Computed values

orthorhombic Fe3MnSb8O16 (No. 21) by PBE+U -> formation energy -1.75 eV per atom
rhombohedral NbZrHf2O8 (No. 160) by DFT (PBE) (remark: doubtful: it includes the strain energy of another functional's geometry) -> formation energy -3.11 eV per atom
trigonal Cu5AuBr6 (No. 156) by SevenNet-0 (machine-learned potential) -> formation energy -0.27 eV per atom
monoclinic NbTaN2 (No. 10) by PET-OMat-S (machine-learned potential) -> formation energy -0.94 eV per atom
orthorhombic BaGe (barium monogermanide) (No. 63) by DFT (r2SCAN) (remark: doubtful: it includes the strain energy of another functional's geometry) -> formation energy -0.70 eV per atom
BiSbSe3 (R3m) by DFT (r2SCAN) -> formation energy 0.10 eV per atom
ilmenite-type manganese metagermanate (No. 148) by DFT-LDA (remark: doubtful: it includes the strain energy of another functional's geometry) -> formation energy -1.75 eV per atom
hexagonal NiPtSi (No. 194) by DFT (PBEsol) -> formation energy -0.55 eV per atom
orthorhombic Sr2Rb2Cl3I3 (No. 47) by LAK (remark: doubtful: it includes the strain energy of another functional's geometry) -> formation energy -2.24 eV per atom
NbMoCN (P3m1), P3m1 order with 62% unlike pairs by DFT (PBEsol) (remark: doubtful: it includes the strain energy of another functional's geometry) -> formation energy -0.63 eV per atom
hexagonal VC (vanadium carbide) (No. 187) by DFT (PBE) -> formation energy -0.14 eV per atom; vs experimental value: VC (NaCl type, Fm-3m): formation enthalpy = -100.9 kJ/mol
tetragonal PbCd2Se3 (No. 119) by DFT (PBE) -> formation energy -0.52 eV per atom
cubic NiRuSi (No. 216) by DFT (PBE) -> formation energy 0.05 eV per atom
tetragonal AlCuNiIr (No. 99) by DFT (PBE) (remark: doubtful: it includes the strain energy of another functional's geometry) -> formation energy -0.16 eV per atom
trigonal Si2GeSn (No. 156) by revPBE -> formation energy 0.17 eV per atom
trigonal Ge7Si (No. 156) by PET-OMat-S (machine-learned potential) -> formation energy 0.01 eV per atom
orthorhombic AlCuCoTi (No. 47) by DFT (PBE) -> formation energy -0.31 eV per atom
cubic AlNaGe (No. 216) by MACE-MPA-0 (machine-learned potential) -> formation energy -0.02 eV per atom
cubic AlInO3 (No. 221) by DFT (PBEsol) -> formation energy -1.95 eV per atom
rhombohedral InScO3 (No. 161) by DFT-LDA (remark: doubtful: it includes the strain energy of another functional's geometry) -> formation energy -2.87 eV per atom
orthorhombic GaIn4Sb3P2 (No. 44) by DFT (PBE) -> formation energy -0.18 eV per atom
rhombohedral SiSn (No. 160) by DFT (PBEsol) -> formation energy 0.18 eV per atom
monoclinic AlSc3Y2N6 (No. 12) by DFT-LDA -> formation energy -2.07 eV per atom
orthorhombic NbOTe (No. 31) by DFT (r2SCAN) (remark: doubtful: it includes the strain energy of another functional's geometry) -> formation energy -1.38 eV per atom
trigonal TaSi2CGe2 (No. 156) by revPBE -> formation energy 0.28 eV per atom
monoclinic Mg7HgTe8 (No. 6) by DFT (PBEsol) -> formation energy -0.73 eV per atom
tetragonal Bi3Sr2Ba3 (No. 115) by DFT (PBE) -> formation energy -0.66 eV per atom
cubic PbLa3 (No. 221) by MACE-MPA-0 (machine-learned potential) -> formation energy -0.39 eV per atom
rhombohedral Ga3ScB3 (No. 160) by DFT (r2SCAN) (remark: doubtful: it includes the strain energy of another functional's geometry) -> formation energy 0.23 eV per atom
orthorhombic CoRuV2Ge2 (No. 31) by DFT-LDA (remark: doubtful: it includes the strain energy of another functional's geometry) -> formation energy -0.29 eV per atom
trigonal ReMo2TiS8 (No. 156) by PBE+D3(BJ) -> formation energy -0.93 eV per atom
orthorhombic WTi4CN4 (No. 44) by DFT (PBEsol) (remark: doubtful: it includes the strain energy of another functional's geometry) -> formation energy -1.41 eV per atom